Task: estimate the r²SCAN result for KCu2(SO4)2(OH)2 [C2/m].
Answer: nearest neighbours (H–O) 0.97 Å, nearest neighbours (S–O) 1.45 Å, nearest neighbours (Cu–O) 1.86 Å and nearest neighbours (K–O) 2.72 Å